Simulation summary

formula, symmetry, system, theory, remark, result
ordered Hg0.5Zn0.5SnSb2, I-4, -, PET-OMat-S (machine-learned potential), -, volume 34.6 Å³ per atom
WBaS4, I41/a, -, PBE0+SOC, -, calculated band gap 3.07 eV
VNi2Al, Fm-3m, -, HISS, -, volume 11.7 Å³ per atom
CdBe4Te5, I-4m2, uniaxially strained by +0.8% along [001], DFT-PBEsol, -, volume 24.2 Å³ per atom
InLiS2, R-3m, -, DFT-r2SCAN, -, formation energy -1.11 eV per atom
AlB7N8, P3m1, -1% biaxial strain in the (0001) plane, DFT-r2SCAN, without LO-TO splitting, highest zone-center phonon 1285 cm⁻¹
TiTaGe2, P2/m, -, DFT-PBEsol, -, "density of states within about 0.2 eV of the Fermi level 0.506 states/eV per atom; mean Fermi velocity 4.818 10⁵ m/s; shear modulus (Hill average) 68.41 GPa; Young's modulus (Hill average) 178.3 GPa; Drude plasma energy (mean over directions) 5.237 eV; resistivity times mean free path, ρλ (mean over directions) 11.23 10⁻¹⁶ Ω m²"
fluorite-type SrCl2, -, (111) plane strained biaxially by -1.2%, PET-OMat-S+D3(BJ) (machine-learned potential), -, "energy relative to the unstrained cell 1.155 meV/atom; mean in-plane stress, positive in tension -0.546 GPa"
Ta10SiGe, C2/m, -, PET-OMat-S (machine-learned potential), -, volume 17.6 Å³ per atom
AlSrO3, Pm-3m, applied [110]–[001] shear of +1.5%, DFT-r2SCAN, -, mean distance to the nearest neighbour 2.053 Å; shortest distance from Al to its first shell of neighbours 1.899 Å; longest distance from Al to its first shell of neighbours 1.899 Å
ordered CuAlS0.5Te1.5, C2, -, DFT-PBEsol, -, formation energy -0.40 eV per atom
Al2Hg, Fm-3m, -, vdW-DF, -, volume 22.1 Å³ per atom
Cd3MnSe4, P-42m, -, HISS, -, magnetic moment 0.00 μB per atom
Al2In2AsN3, P3m1, -, PET-OMAD-S (machine-learned potential), -, formation energy -0.46 eV per atom
ZrMgO3, R32, -, PET-OMAD-S (machine-learned potential), -, volume 12.3 Å³ per atom
In3Sc4N7, R3m, "uniaxially strained by -4.5% along [0001], zero transverse strain", DFT-PBEsol, -, lowest optical phonon at the zone centre (negative if imaginary) 76.25 cm⁻¹; mean electronic relative permittivity 9.655; long-wavelength refractive index (mean over directions) 3.107